Relaxed structures from a DFT study of Si on P's site at the P core of the Lomer edge dislocation in InP (F-43m)

They can include metastable forms and reference structures, such as a clean host or a free molecule. Learned potentials proposed many of the starting structures, and made any amorphous part.

The defect in the dipole's cell (In280P279Si, net moment 1 μB), relaxed in r2SCAN:
560
Lattice="20.6708 -20.9767 -2.0937 20.6722 20.9767 2.0832 0 0 16.707" pbc="T T T"
In 20.699 -18.758 -0.006
P 22.863 -17.256 -0.006
P 18.728 -17.207 -0.006
In 21.262 -12.772 -0.005
In 25.397 -12.8 -0.007
In 17.209 -12.653 -0.006
In 13.132 -12.461 -0.008
P 23.347 -11.26 -0.006
P 27.554 -11.344 -0.007
P 19.281 -11.199 -0.005
P 11.024 -11.101 -0.003
P 15.232 -11.103 -0.004
In 8.947 -6.936 -0.003
In 13.098 -6.936 -0.004
In 17.191 -6.833 -0.005
In 21.203 -6.739 -0.006
In 25.361 -6.73 -0.007
In 29.587 -6.645 -0.007
In 33.807 -6.647 -0.008
P 11.022 -5.552 -0.003
P 6.941 -5.433 -0.002
P 15.103 -5.432 -0.004
P 19.122 -5.224 -0.005
P 23.235 -5.222 -0.006
P 27.416 -5.172 -0.007
P 35.98 -5.184 -0.009
P 31.695 -5.062 -0.008
In 9.538 -1.369 -0.003
In 12.502 -1.369 -0.003
In 1.576 -0.763 0
In 5.73 -0.835 -0.002
In 16.31 -0.836 -0.004
In 20.46 -0.765 -0.005
In 24.658 -0.733 -0.006
In 34.343 -0.674 -0.008
In 38.697 -0.722 -0.01
In 28.936 -0.626 -0.007
In 33.488 2.72 2.027
P 20.225 -20.207 2.081
In 23.121 -15.78 2.082
In 18.999 -15.744 2.08
P 25.282 -14.311 2.08
P 21.11 -14.247 2.083
P 17.123 -14.072 2.09
In 19.297 -9.753 2.082
In 23.365 -9.757 2.082
In 27.55 -9.792 2.082
In 11.023 -9.702 2.084
In 15.222 -9.703 2.082
P 8.921 -8.331 2.087
P 13.124 -8.33 2.086
P 17.269 -8.251 2.083
P 25.451 -8.252 2.082
P 21.313 -8.216 2.083
P 29.621 -8.204 2.081
In 11.021 -4.196 2.111
In 7.045 -4.02 2.084
In 14.997 -4.02 2.083
In 18.898 -3.764 2.084
In 23.017 -3.738 2.084
In 27.271 -3.655 2.082
In 36.133 -3.681 2.09
In 31.709 -3.51 2.085
P 9.101 -2.607 2.141
P 12.942 -2.606 2.141
P 5.261 -2.268 2.086
P 16.782 -2.268 2.083
P 20.875 -2.217 2.083
P 25.043 -2.206 2.08
P 34.041 -2.162 2.096
P 38.343 -2.21 2.076
P 29.366 -2.113 2.075
In 8.523 2.02 2.099
In 13.519 2.021 2.097
In 4.215 2.191 2.093
In 17.826 2.19 2.09
In 22.01 2.218 2.085
In 26.108 2.257 2.081
In 37.268 2.256 2.058
In 29.928 2.767 2.066
P 11.021 3.226 2.091
P 6.472 3.61 2.083
P 15.571 3.609 2.081
P 19.849 3.72 2.084
P 23.983 3.769 2.083
P 27.812 4.078 2.086
P 35.573 4.086 2.099
P 31.717 4.469 2.095
In 8.945 8.02 2.087
In 13.1 8.02 2.086
In 17.319 8.176 2.084
In 21.456 8.203 2.083
In 25.509 8.326 2.081
In 29.587 8.518 2.078
P 11.023 9.612 2.086
P 15.163 9.631 2.085
P 19.371 9.712 2.084
P 23.436 9.776 2.082
P 27.486 9.873 2.081
In 25.525 14.144 2.081
In 17.362 14.237 2.084
In 21.514 14.235 2.083
P 19.483 15.751 2.084
P 23.594 15.751 2.082
In 20.693 -18.762 4.17
P 22.855 -17.256 4.17
P 18.722 -17.208 4.17
In 21.261 -12.772 4.171
In 25.397 -12.801 4.169
In 17.213 -12.643 4.175
In 13.133 -12.447 4.174
P 23.347 -11.26 4.17
P 27.553 -11.344 4.17
P 19.286 -11.194 4.173
P 11.022 -11.093 4.177
P 15.235 -11.096 4.175
In 8.94 -6.936 4.18
In 13.104 -6.936 4.179
In 17.19 -6.831 4.171
In 21.204 -6.739 4.171
In 25.361 -6.732 4.17
In 33.805 -6.651 4.171
In 29.584 -6.649 4.171
P 11.022 -5.569 4.201
P 6.938 -5.431 4.175
P 15.106 -5.43 4.174
P 19.124 -5.225 4.172
P 23.237 -5.223 4.172
P 27.416 -5.173 4.17
P 35.981 -5.193 4.178
P 31.692 -5.066 4.172
In 9.653 -1.197 4.212
In 12.388 -1.196 4.212
In 1.558 -0.763 4.177
In 5.714 -0.84 4.183
In 16.326 -0.84 4.18
In 20.482 -0.763 4.173
In 24.696 -0.732 4.168
In 38.685 -0.732 4.162
In 28.989 -0.64 4.165
In 34.396 -0.643 4.155
P 7.929 0.626 4.178
P 14.113 0.627 4.177
P 3.749 0.742 4.177
P 18.292 0.742 4.173
P 22.487 0.77 4.171
P 26.706 0.83 4.168
P 36.679 0.831 4.158
P 30.588 1.385 4.165
P 32.82 1.397 4.183
In 11.022 4.822 4.183
In 6.657 5.108 4.174
In 15.387 5.107 4.172
In 19.593 5.196 4.173
In 23.715 5.233 4.171
In 27.698 5.509 4.169
In 35.695 5.513 4.171
In 31.693 5.828 4.163
P 8.919 6.451 4.175
P 13.124 6.45 4.174
P 17.432 6.664 4.171
P 21.606 6.728 4.172
P 25.597 6.898 4.172
P 29.587 7.142 4.174
P 33.799 7.142 4.173
In 11.023 11.177 4.175
In 15.168 11.183 4.174
In 19.355 11.214 4.173
In 23.421 11.222 4.17
In 27.495 11.274 4.168
P 17.27 12.717 4.174
P 25.448 12.725 4.169
P 13.096 12.771 4.174
P 21.405 12.757 4.171
In 19.699 17.239 4.172
In 23.817 17.213 4.171
P 21.84 18.759 4.171
In 37.272 2.249 6.247
In 29.925 2.761 6.25
P 20.223 -20.206 6.26
In 23.118 -15.781 6.259
In 18.997 -15.746 6.26
P 25.277 -14.309 6.258
P 21.106 -14.247 6.26
P 17.119 -14.077 6.26
In 23.367 -9.759 6.259
In 27.549 -9.794 6.259
In 11.022 -9.693 6.264
In 15.226 -9.699 6.264
In 19.3 -9.748 6.26
P 8.916 -8.33 6.269
P 13.127 -8.33 6.268
P 25.452 -8.253 6.259
P 17.272 -8.247 6.261
P 21.318 -8.215 6.26
P 29.621 -8.206 6.259
In 11.021 -4.132 6.27
In 7.055 -4.014 6.266
In 14.987 -4.013 6.265
In 18.905 -3.763 6.262
In 23.024 -3.736 6.259
In 27.273 -3.657 6.257
In 36.118 -3.663 6.256
In 31.702 -3.509 6.258
P 9.072 -2.583 6.269
P 12.971 -2.582 6.269
P 5.25 -2.277 6.266
P 16.792 -2.277 6.263
P 20.885 -2.218 6.26
P 25.052 -2.204 6.258
P 38.335 -2.206 6.254
P 29.372 -2.114 6.257
P 34.022 -2.116 6.255
In 8.502 2.021 6.269
In 13.54 2.022 6.268
In 4.205 2.188 6.266
In 17.837 2.187 6.262
In 22.019 2.215 6.259
In 26.114 2.25 6.256
In 33.469 2.761 6.261
P 11.021 3.215 6.263
P 6.456 3.616 6.264
P 15.586 3.616 6.262
P 19.859 3.72 6.26
P 23.992 3.766 6.258
P 27.815 4.075 6.257
P 35.576 4.078 6.259
P 31.696 4.481 6.258
In 8.944 8.019 6.264
In 13.101 8.018 6.263
In 17.32 8.174 6.26
In 21.457 8.202 6.26
In 25.508 8.329 6.259
In 29.583 8.531 6.259
P 11.022 9.61 6.262
P 15.163 9.63 6.262
P 19.371 9.711 6.261
P 23.435 9.777 6.259
P 27.481 9.881 6.26
In 25.526 14.146 6.257
In 17.364 14.232 6.267
In 21.513 14.236 6.26
P 19.481 15.75 6.261
P 23.592 15.751 6.259
P 22.854 -17.256 8.348
In 21.261 -12.772 8.348
In 25.396 -12.802 8.348
In 17.216 -12.646 8.348
In 13.133 -12.448 8.35
P 23.347 -11.261 8.348
P 27.552 -11.346 8.346
P 19.286 -11.194 8.348
P 11.022 -11.095 8.349
P 15.237 -11.1 8.348
In 21.207 -6.738 8.349
In 25.363 -6.732 8.347
In 33.805 -6.65 8.345
In 29.586 -6.649 8.346
P 19.128 -5.226 8.349
P 23.241 -5.222 8.348
P 27.419 -5.172 8.346
P 35.972 -5.178 8.345
P 31.695 -5.063 8.346
In 16.325 -0.839 8.35
In 20.484 -0.764 8.349
In 24.697 -0.732 8.348
In 38.688 -0.733 8.344
In 28.983 -0.644 8.346
In 34.409 -0.647 8.345
P 14.108 0.621 8.35
P 18.294 0.74 8.349
P 22.49 0.77 8.348
P 26.707 0.83 8.347
P 36.68 0.832 8.344
P 30.578 1.385 8.346
P 32.811 1.382 8.346
In 15.392 5.111 8.35
In 19.597 5.195 8.349
In 23.719 5.23 8.347
In 27.702 5.506 8.346
In 35.692 5.508 8.345
In 31.694 5.828 8.345
P 17.438 6.666 8.349
P 21.611 6.726 8.348
P 25.601 6.895 8.346
P 29.589 7.141 8.346
P 33.8 7.141 8.345
In 23.419 11.224 8.347
In 27.49 11.279 8.349
P 25.444 12.729 8.347
P 21.401 12.757 8.348
In 19.691 17.239 8.348
In 23.81 17.213 8.349
P 21.83 18.757 8.348
In 20.693 -18.761 8.35
P 18.722 -17.208 8.35
In 8.946 -6.921 8.353
In 13.098 -6.921 8.352
In 17.192 -6.831 8.351
P 11.022 -5.544 8.351
P 6.932 -5.433 8.352
P 15.111 -5.433 8.351
In 9.651 -1.218 8.35
In 12.39 -1.217 8.351
In 1.557 -0.764 8.353
In 5.716 -0.84 8.352
P 7.933 0.62 8.351
P 3.748 0.74 8.353
In 11.021 4.815 8.35
In 6.651 5.112 8.352
P 8.919 6.448 8.351
P 13.124 6.448 8.35
In 11.023 11.174 8.351
In 15.168 11.181 8.351
In 19.354 11.211 8.351
P 17.269 12.713 8.354
P 13.095 12.768 8.352
P 20.225 -20.206 10.439
In 23.121 -15.78 10.436
In 19 -15.744 10.441
P 25.282 -14.312 10.437
P 21.11 -14.246 10.437
P 17.124 -14.073 10.434
In 19.297 -9.753 10.439
In 23.365 -9.758 10.436
In 27.549 -9.794 10.434
In 11.023 -9.7 10.44
In 15.225 -9.704 10.438
P 8.918 -8.334 10.434
P 13.127 -8.334 10.433
P 17.27 -8.251 10.439
P 25.452 -8.253 10.435
P 21.314 -8.217 10.437
P 29.621 -8.206 10.433
In 11.021 -4.131 10.432
In 7.055 -4.013 10.438
In 14.987 -4.013 10.436
In 18.905 -3.763 10.436
In 23.024 -3.735 10.436
In 27.273 -3.657 10.436
In 36.118 -3.663 10.434
In 31.702 -3.509 10.434
P 9.072 -2.582 10.433
P 12.971 -2.581 10.433
P 5.25 -2.277 10.439
P 16.792 -2.276 10.436
P 20.885 -2.218 10.437
P 25.052 -2.204 10.437
P 38.335 -2.206 10.434
P 29.372 -2.114 10.436
P 34.022 -2.116 10.435
In 8.502 2.022 10.434
In 13.54 2.022 10.432
In 4.204 2.188 10.439
In 17.837 2.188 10.435
In 22.019 2.215 10.436
In 37.272 2.249 10.441
In 26.114 2.251 10.438
In 29.925 2.762 10.441
In 33.469 2.761 10.431
P 11.021 3.215 10.438
P 6.456 3.617 10.44
P 15.586 3.616 10.438
P 19.859 3.72 10.437
P 23.992 3.767 10.437
P 27.815 4.075 10.435
P 35.576 4.078 10.431
P 31.695 4.482 10.434
In 8.943 8.018 10.438
In 13.101 8.017 10.437
In 17.319 8.173 10.439
In 21.458 8.201 10.436
In 25.505 8.326 10.434
In 29.583 8.53 10.434
P 11.022 9.609 10.439
P 15.163 9.628 10.438
P 19.372 9.708 10.438
P 23.435 9.778 10.435
P 27.479 9.876 10.434
In 25.523 14.146 10.437
In 17.357 14.24 10.438
In 21.51 14.236 10.437
P 23.587 15.749 10.437
P 19.476 15.752 10.437
In 20.699 -18.758 12.526
P 22.863 -17.255 12.525
P 18.728 -17.207 12.527
In 21.262 -12.771 12.525
In 25.397 -12.8 12.524
In 17.209 -12.652 12.529
In 13.133 -12.461 12.531
P 23.347 -11.26 12.524
P 27.554 -11.344 12.523
P 19.281 -11.199 12.527
P 11.024 -11.101 12.527
P 15.232 -11.102 12.527
In 8.94 -6.937 12.522
In 13.104 -6.938 12.521
In 17.19 -6.832 12.528
In 21.203 -6.74 12.525
In 25.361 -6.732 12.523
In 33.805 -6.651 12.52
In 29.585 -6.649 12.521
P 11.022 -5.57 12.5
P 6.939 -5.431 12.527
P 15.106 -5.431 12.526
P 19.124 -5.225 12.525
P 23.236 -5.224 12.524
P 27.416 -5.173 12.523
P 35.981 -5.193 12.511
P 31.692 -5.066 12.519
In 9.653 -1.196 12.49
In 12.388 -1.196 12.49
In 1.558 -0.762 12.529
In 5.715 -0.839 12.522
In 16.326 -0.839 12.519
In 20.482 -0.763 12.524
In 24.696 -0.732 12.527
In 38.685 -0.732 12.526
In 28.989 -0.64 12.528
In 34.396 -0.643 12.534
P 7.929 0.627 12.525
P 14.114 0.627 12.523
P 3.749 0.743 12.529
P 18.293 0.742 12.525
P 22.487 0.77 12.525
P 26.706 0.83 12.527
P 36.679 0.832 12.53
P 30.588 1.386 12.525
P 32.82 1.397 12.508
In 11.021 4.822 12.518
In 6.656 5.107 12.53
In 15.387 5.107 12.528
In 19.593 5.196 12.525
In 23.715 5.232 12.525
In 27.698 5.509 12.524
In 35.695 5.513 12.52
In 31.693 5.828 12.529
P 13.124 6.449 12.526
P 8.919 6.45 12.527
P 17.433 6.663 12.528
P 21.607 6.727 12.525
P 25.596 6.897 12.523
P 29.587 7.142 12.519
P 33.799 7.141 12.518
In 11.023 11.174 12.526
In 15.168 11.181 12.526
In 19.356 11.212 12.524
In 23.421 11.222 12.525
In 27.493 11.273 12.523
P 17.269 12.713 12.522
P 25.447 12.725 12.525
P 13.095 12.768 12.526
P 21.403 12.757 12.525
In 19.691 17.24 12.526
In 23.809 17.214 12.524
P 21.83 18.758 12.525
P 20.246 -20.208 14.614
In 23.123 -15.78 14.613
In 19.001 -15.742 14.614
P 25.283 -14.31 14.612
P 21.111 -14.246 14.613
P 17.114 -14.083 14.615
In 19.297 -9.754 14.615
In 23.365 -9.757 14.613
In 27.55 -9.792 14.612
In 11.023 -9.704 14.615
In 15.222 -9.704 14.615
P 8.922 -8.331 14.615
P 13.124 -8.331 14.614
P 17.269 -8.252 14.615
P 25.451 -8.252 14.612
P 21.313 -8.217 14.613
P 29.621 -8.203 14.611
In 11.022 -4.196 14.59
In 7.045 -4.021 14.618
In 14.998 -4.02 14.617
In 18.898 -3.764 14.613
In 23.017 -3.738 14.612
In 27.271 -3.655 14.611
In 36.133 -3.681 14.599
In 31.709 -3.51 14.607
P 9.101 -2.607 14.56
P 12.942 -2.606 14.56
P 5.262 -2.269 14.618
P 16.782 -2.268 14.615
P 20.875 -2.217 14.614
P 25.043 -2.206 14.615
P 34.041 -2.162 14.594
P 38.344 -2.21 14.611
P 29.366 -2.112 14.618
In 8.523 2.021 14.604
In 13.518 2.021 14.603
In 4.215 2.191 14.613
In 17.826 2.191 14.608
In 22.01 2.218 14.611
In 26.107 2.257 14.614
In 37.268 2.256 14.63
In 29.927 2.767 14.625
P 11.021 3.226 14.611
P 6.471 3.61 14.621
P 15.571 3.609 14.619
P 19.849 3.721 14.614
P 23.983 3.769 14.613
P 27.812 4.078 14.607
P 35.573 4.086 14.592
P 31.717 4.469 14.597
In 8.945 8.02 14.615
In 13.1 8.019 14.615
In 17.319 8.175 14.615
In 21.457 8.203 14.614
In 25.509 8.327 14.613
In 29.587 8.519 14.615
P 11.022 9.612 14.616
P 15.163 9.63 14.615
P 19.371 9.712 14.614
P 23.436 9.776 14.613
P 27.486 9.874 14.613
In 25.527 14.145 14.613
In 17.364 14.232 14.609
In 21.514 14.236 14.613
P 19.481 15.75 14.614
P 23.593 15.75 14.613
In 33.487 2.72 14.665
P 7.997 0.612 16.705
P 14.045 0.611 16.703
P 3.77 0.748 16.706
P 18.27 0.748 16.702
P 22.459 0.772 16.702
P 26.654 0.825 16.701
P 36.687 0.814 16.698
Si 32.796 1.334 16.7
P 30.509 1.372 16.699
In 11.022 4.822 16.705
In 6.657 5.112 16.706
In 15.386 5.111 16.704
In 19.592 5.196 16.702
In 23.715 5.233 16.702
In 27.7 5.503 16.7
In 35.69 5.487 16.699
In 31.697 5.795 16.699
P 8.921 6.452 16.705
P 13.123 6.451 16.704
P 17.433 6.665 16.703
P 21.605 6.727 16.702
P 25.599 6.895 16.7
P 29.597 7.127 16.7
P 33.798 7.126 16.698
In 11.023 11.177 16.704
In 15.168 11.183 16.703
In 19.355 11.214 16.702
In 23.421 11.222 16.701
In 27.495 11.274 16.7
P 17.269 12.717 16.702
P 25.448 12.725 16.701
P 13.096 12.771 16.704
P 21.405 12.757 16.702
In 19.699 17.239 16.702
In 23.817 17.213 16.701
P 21.841 18.759 16.702
